Calculated properties

When the reaction N-H* + Hf(MeCp)2Me(OMe) → N-Hf(MeCp)2(OMe)* + CH4 (first ligand exchange) on β-Si₃N₄(0001) with 6.0 surface NH₂ and 6.0 surface NH species per square nanometre (slab model with a 1.50 nm² lateral cell) is calculated with RPBE//r²SCAN+rVV10 (remark: r2SCAN+rVV10 missed its lab check on barriers), the activation barrier (from the adsorbed state) is 2.35 eV, the transition-state energy (relative to the separated reactants) is 2.74 eV, the reverse barrier (from the adsorbed products) is 2.31 eV and the overall barrier (largest rise from any state to a later one, desorption included) is 2.74 eV. We ran ωB97M-V//r²SCAN+rVV10 on the reaction O-[C3H9Si]* + Mo(NtBu)2(NMe2)2 → O-Mo(NtBu)2(NMe2)* + [C3H9Si]NMe2 (Mo(NtBu)2(NMe2)2 = bis(tert-butylimido)bis(dimethylamido)molybdenum) at a full inhibitor layer of (dimethylamino)trimethylsilane (bound by SiMe3(NMe2) + H* → SiC3H9* + C2H7N; 2.7 per nm²) on amorphous Al₂O₃ with 7.2×10¹⁴ OH/cm² (1.11 nm² of surface per supercell) (remark: not checked against measurements; crowded by its periodic images; one patch of a glass that a learned potential made; the slab has a lower form) and found that its activation barrier (from the adsorbed state) is 2.11 eV. When the etch step Br2(g) → Br (on 1 Hf and 1 O) + Br (on 2 Hf) (Br2 breaking its Br-Br bond) on bare monoclinic HfO2(-111) (1.31 nm² cell) is calculated with r²SCAN+rVV10 (remark: not checked against measurements; no saddle was found; the barrier from the intact adsorbed state is unknown), the activation barrier (from the start of the path) is 0.00 eV. We ran ωB97M-V//r²SCAN+rVV10 on the reaction O-H* + benzaldehyde → O-(benzaldehyde·H)* on amorphous SiO₂ with 4.1×10¹⁴ OH/cm² (1.45 nm² of surface per supercell) (remark: r2SCAN+rVV10 missed its lab check on barriers; one patch of a glass that a learned potential made; the slab has a lower form) and found that its activation barrier (from the adsorbed state) is 1.54 eV and its transition-state energy (relative to the separated reactants) is 0.23 eV. We ran rev-vdW-DF2//r²SCAN+rVV10 on the reaction GeCl2(g) → GeCl2* (addition to dangling bonds; the Ge atom bridges the two sites) at the two atoms of the upper terrace's last dimer (bare Si and bare Si) on otherwise H-covered Si(001)-2×1 with rebonded SB steps (4.73 nm² cell) (remark: r2SCAN+rVV10 missed its lab check on barriers; a lower path may exist) and found that its activation barrier (from the adsorbed state) is 0.33 eV, its transition-state energy (relative to the separated reactants) is -0.96 eV and its reverse barrier is 0.57 eV. We ran HSE06-D3(BJ)//r²SCAN+rVV10 on the reaction Ge2H6(g) → GeH3* + GeH3* (dissociative adsorption; the two halves go to facing atoms of two dimer rows) at whichever two nearby dimer atoms give the lowest path (bare Si and bare Si) on clean silicon-terminated germanium (001) surface, 2×1 (slab model with a 2.56 nm² lateral cell) (remark: r2SCAN+rVV10 missed its lab check on barriers; a state with two lone dangling bonds may have a lower, spin-polarized form) and found that its activation barrier (from the adsorbed state) is 0.57 eV, its transition-state energy (relative to the separated reactants) is -0.31 eV, its reverse barrier is 2.11 eV and its overall barrier (largest rise from any state to a later one) is 0.57 eV. When the etch step *Ti + *OH + HF(g) → *Ti-F + H2O(g) (HF turning OH into H2O; once the site has reacted with 1 HF) on bare anatase TiO₂(001) surface (periodic surface cell, 1.28 nm² in area) is calculated with HSE06-D3(BJ)//r²SCAN+rVV10 (remark: not checked against measurements; a barrierless path may exist; a better way to the gas may need less; a higher saddle may lie on the way; no saddle was found), the activation barrier (from the start of the path) is 1.75 eV. We ran r²SCAN+rVV10 on the reaction SiH2Cl2(g) + Cl* → H* + SiHCl3(g) (exchange with a surface group; the two bonds swap partners) at a surface Ge atom on Ge(110) surface covered with adsorbed chlorine (slab model with a 1.36 nm² lateral cell) (remark: not checked against measurements; includes the strain of a crowded layer) and found that its activation barrier (from the adsorbed state) is 2.06 eV, its transition-state energy (relative to the separated reactants) is 1.73 eV, its reverse barrier (from the adsorbed products) is 2.76 eV and its overall barrier (largest rise from any state to a later one, desorption included) is 2.06 eV. When the reaction C2H3O2* → CH3* + CO2 at a full inhibitor layer of acetic acid (bound by AcOH → C2H3O2* + ½ H2; 5.6 per nm²) on bare TiN(100) (1.78 nm² cell) is calculated with rev-vdW-DF2//r²SCAN+rVV10 (remark: r2SCAN+rVV10 missed its lab check on layers' densities and losses; a higher saddle may lie on the way), the activation barrier is 2.53 eV. When the reaction Ru(PhEt)(Et-chd·H)* + H2 → RuH(PhEt)(Et-chd·H)* + H* (with that H on an atom that held the fragment) on Cu2O(100) with 5.6 bridging OH per nm² (a model of copper's native oxide), carrying the product of O-H* + Ru(PhEt)(Et-chd) → O-Ru(PhEt)(Et-chd·H)* (1.43 nm² of surface per supercell) is calculated with HSE06-D3(BJ)//r²SCAN+rVV10 (remark: not checked against measurements; a lower path may exist), the activation barrier (from the adsorbed state) is 1.20 eV and the transition-state energy (relative to the separated reactants) is 1.07 eV. We ran rev-vdW-DF2//r²SCAN+rVV10 on the reaction C2H5O* → C2H5* + O* at a full inhibitor layer of ethanol (bound by EtOH → C2H5O* + ½ H2; 5.7 per nm²) on clean Ru(0001) surface (1.57 nm² of surface per supercell) (remark: r2SCAN+rVV10 missed its lab check on layers' densities and losses; the reference surface relaxed to a lower form) and found that its activation barrier is 1.40 eV. When the etch step *MoO2Cl + *Cl → MoO2Cl2(g) (the Mo is an adatom, and takes Cl from the terrace) on (110) surface of molybdenum carrying 5.4 Cl per nm² on the terrace (periodic surface cell, 1.12 nm² in area) is calculated with rev-vdW-DF2//r²SCAN+rVV10 (remark: not checked against measurements), the activation barrier (from the start of the path) is 0.11 eV, the reverse barrier (from the adsorbed products) is 0.18 eV and the overall barrier (largest rise from any state to a later one, desorption included) is 4.41 eV.